When an Sn atom occupying an Cu site in amorphous Cu50Ta50 (avg. over sites) is calculated with r2SCAN (remark: not checked against measurements; a learned potential made the glass; only 1 site gave a value; sites were chosen for an easy hop of the host's atom), the Eb(solute–V_Cu), neighbouring pair, positive for attraction is 0.07 eV and the migration barrier into a neighboring Cu vacancy is 1.05 eV. We ran PBEsol on r2SCAN geometries on an Rh atom occupying an Cu site in amorphous Cu50Ta50 (avg. over sites) (remark: not checked against measurements; a learned potential made the glass; only 2 sites gave a value; sites were chosen for an easy hop of the host's atom) and found that its Eb(solute–V_Cu), neighbouring pair, positive for attraction is 0.03 eV and its migration barrier into a neighboring Cu vacancy is 0.76 eV.